Calculated properties

Crystal, Space group, Method, Formation energy from the elements [eV/atom]
Y2MgCdPb2, Immm, r2SCAN, -0.54